Within PBE0-D3(BJ)/SMD//B3LYP-D4, the aqueous cleavage of the Si-Si bond of SiH2-Si on an edge of a ten-atom cage cut from silicon and capped with H, as on a (100) face (a cluster model of silicon) by HF (3 further explicit waters, etchant at 1 mol/L, associative path) (remark: this method missed its lab check) is found to have a Gibbs energy of the reactant complex relative to the separated reactants (25 °C) of 25.0 kJ/mol, a Gibbs energy of the first intermediate relative to the separated reactants (adduct, 25 °C) of 75.9 kJ/mol, a Gibbs energy of the second intermediate relative to the separated reactants (with the bond broken and a new group on the center, 25 °C) of 96.0 kJ/mol and a Gibbs energy of the product complex relative to the separated reactants (25 °C) of 0.8 kJ/mol.
The reaction O-H* + TiCl4 → O-TiCl3* + HCl (first ligand exchange) on hydroxylated hexagonal La2O3(0001), with 10.0 OH per nm² (1.20 nm² cell) was studied in RPBE//r²SCAN+rVV10 (remark: not checked against measurements; other bonds change too), where its adsorption energy before reaction (negative if bound) equals -1.67 eV.
Within r²SCAN + Landauer transport, Sn at the Σ11 [1-10] symmetric tilt grain boundary with (113) boundary plane in fcc Rh (substituted for Rh, areal solute concentration 2.78 atoms/nm²) (remark: this method missed its lab check on pure metals' clean boundaries; may not be converged) is found to have a specific resistance added to the clean boundary's of 0.202 fΩ m², a specific resistance of 0.396 fΩ m², a mean electron reflection probability of 48.3 % and a Landauer conductance per area of 1.221 ×10¹⁵ S/m².
Within r²SCAN + Kubo-Greenwood on PBEsol geometries, the amorphous phase of Ru<sub>60</sub>Ta<sub>15</sub>N<sub>25</sub> (simulated melt quench, clamped nuclei) (remark: this method missed its lab check on glasses; its elements have begun to separate, so it may depend on the cell's size; a learned potential made the glass) is found to have a residual resistivity of 155 μΩ cm.
an O vacancy with added 2 H near the interface of SiO2 on the polar faces of 4H-SiC (3.1 Å into the amorphous SiO2 from interface 1, the Si face, (0001), of 4H-SiC against SiO2) was studied in HSE06 (remark: one site in one model; one charge is only metastable; the passivant doesn't stay bonded at the defect; this method missed its lab check), where its transition level above valence band of 4H-SiC (+4/+2) equals -1.22 eV and its transition level above valence band of 4H-SiC (+3/+2) equals -2.65 eV.
Within HSE06 on r²SCAN geometries, a Zn atom (bonded to 4 O; 2.87 Å from the defect) at an O vacancy (charge +2; the missing O was bonded to 1 Ga and 2 Zn; nearest metals Zn at 2.1 Å, Ga at 2.1 Å, Zn at 2.9 Å, In at 2.9 Å and Ga at 3.1 Å) in amorphous InGaZnO4 (cooled at 3 K/ps) (remark: such values missed their lab check; a learned potential made the glass; includes a lasting rearrangement of the glass) is found to have a quadrupole coupling C_Q of ⁶⁷Zn of 33.1 MHz.
Within r²SCAN+rVV10, a Cl atom (bonded to H, and to Hf of the surface; donating an H bond to F) of intact adsorbed HCl on amorphous HfO2 with 6.7 F per nm² (coverage 0.84 per nm²) (remark: one small patch, and a learned potential made the glass; the surface is metastable, as it has a lower form; at best metastable, as a reacted form is lower) is found to have a bond length Cl-H of 1.31 Å, a bond length Cl-Hf (to the surface) of 2.84 Å, a hydrogen-bond length from H to its acceptor (donated to F) of 1.97 Å and a height above the adsorbate-free surface's top heavy atom of 0.1 Å.
Within r²SCAN+rVV10, the reaction Si-O + H2 → Si-H + H-O of one molecule with one Si-O bond in SiOₓ glass (x = 1.5, simulated as Si<sub>44</sub>O<sub>66</sub>) (at one 1.66 Å bond picked for a low transition state, with the attacked Si bonded to 2 O and 2 Si, and the leaving O to 2 Si at an angle of 147° to the bond, in the product) (remark: the glass is a bond-switching model) is found to have a Bader charge of the attacked Si of 1.54 e, a Bader charge of the leaving O of -1.46 e, a Bader charge of the molecule's attacking H of -0.65 e and a Bader charge of the transferred H of 0.62 e.
Within LAK on r²SCAN geometries, an O atom (of a hydroxyl; neighbours Zn at 1.99 Å (which has 4 O), In at 2.30 Å (6 O), In at 2.46 Å (6 O); H at 0.983 Å; 0.98 Å from the defect) at interstitial H (charge +1; as a hydroxyl; nearest metals Zn at 2.4 Å, Zn at 2.6 Å, In at 2.7 Å, In at 2.9 Å and In at 2.9 Å) in amorphous In-Zn-O with In:Zn = 2:1 (remark: such values missed their lab check; a learned potential made the glass) is found to have a quadrupole coupling C_Q of ¹⁷O of -5.55 MHz and a field-gradient asymmetry η of 0.36.
3C-SiC (F-43m) with Se on 1.56% of the C sites (7.6×10²⁰ cm⁻³) (periodic array of neutral dopants, at the undoped r2SCAN lattice, no spin-orbit coupling) was studied in r2SCAN (remark: not checked against measurements), where its shift on doping of the lowest level into which the conduction band edge splits equals -0.397 eV, its spectral weight of the lowest level into which the conduction band edge splits equals 32 %, its shift on doping of the second-lowest level into which the conduction band edge splits equals 0.012 eV and its spectral weight of the second-lowest level into which the conduction band edge splits equals 67 %.
A lithium-on-magnesium substitution in cubic magnesium monoxide (MgO) (#225) (μ<sub>tot</sub>(q = 0) = 1 μB, μ<sub>tot</sub>(q = -1) = 0 μB) was studied in HISS, where its mass-weighted displacement ΔQ between the charge states (0/-1) equals 1.53 amu^½ Å and its largest displacement of an atom between the charge states (0/-1) equals 0.22 Å.
Within harmonic transition-state theory on optB88-vdW//rev-vdW-DF2, the reaction Al(EtCp)Cl2* → Al(EtCp)Cl* + Cl* on Al-terminated NiAl(100) (remark: the same calculation in rev-vdW-DF2 missed its lab check on barriers) is found to have a log10 of the reaction probability per collision from the gas (300 °C) of 0.0.
an O vacancy next to 2 substitutional La on 2 Hf sites near the amorphous SiO<sub>2</sub>/monoclinic HfO<sub>2</sub>(001) interface (0.7 Å from interface 1, on the monoclinic HfO<sub>2</sub> side) was studied in HSE06 (remark: one site in one model; a metastable level; involves a charge at which the stack's own anions bond to each other; this method missed its lab check), where its transition level above valence band of monoclinic HfO2 (+2/+1) equals 0.81 eV.
Within HSE06//r²SCAN+rVV10, initially bare α-MoO3(010), after adsorbing 10.8 HCl per nm² (1.29 nm² cell) (remark: a rebuilt layer, which a real surface needn't reach; the slab may be too thin) is found to have a shift of the vacuum level from the unmodified surface (against the potential deep in the slab) of -0.58 eV.
interstitial H in amorphous In-Nb oxide (In:Nb = 5:1) (mean over sites, Fermi level at the conduction band minimum, against ½H2) was studied in HSE06 (remark: a learned potential made the glass; not checked against measurements; single trapped electrons weren't searched, and may be lower in hybrids; some of its traps are shallow in r2SCAN, and may ionise in a larger cell), where its formation energy (charge -1) equals 0.34 eV.
Within r²SCAN ΔSCF on r²SCAN+rVV10 geometries, an O atom (in C2F3O2; bonded to C, and to Zr of the surface; one of 2 alike) of reacted CF3COOH (split into C2F3O2 (on Zr) and H (on O)) on pristine (-111) facet of m-ZrO<sub>2</sub> (adsorption density 0.75 nm⁻²) (remark: not checked against measurements; other products may be lower) is found to have a core-level O 1s binding-energy shift (relative to O bonded to C in gaseous CF3COOH) of -2.04 eV, an initial-state part of the O 1s shift (relative to O bonded to C in gaseous CF3COOH) of -0.08 eV and a final-state (screening) part of the O 1s shift (relative to O bonded to C in gaseous CF3COOH) of -1.96 eV.